Computed values

* intermetallic WMoIr2Co4 in Amm2: DFT-r2SCAN magnetic moment 0.4 Bohr magnetons per atom
* manganese(II) oxide in Cm: DFT-PBEsol magnetic moment 0.0 Bohr magnetons per atom
* intermetallic FePdTi2 in P4/mmm: rMS-RPBEl magnetic moment 0.1 Bohr magnetons per atom
* intermetallic YFeIn in C2/m, under 2 GPa pressure: DFT-HSE06 (remark: doubtful: it relaxed to a cell whose proportions differ from the given one's by over 8%) magnetic moment 0.9 Bohr magnetons per atom
* intermetallic V4Pd4AgAu3 in C2: DFT-r2SCAN magnetic moment 0.6 Bohr magnetons per atom
* Mn3FeB3C in Pm, +2.4% biaxial (001) strain at constant perpendicular cell length: DFT-HSE06 (remark: doubtful: it relaxed to a cell whose proportions differ from the given one's by over 8%) magnetic moment 1.5 Bohr magnetons per atom
* intermetallic USn in R-3m: optB86b-vdW magnetic moment 1.1 Bohr magnetons per atom
* Pb4TiRuO8 (lead titanium ruthenium oxide) in Cmmm: DFT-PBEsol magnetic moment 0.1 Bohr magnetons per atom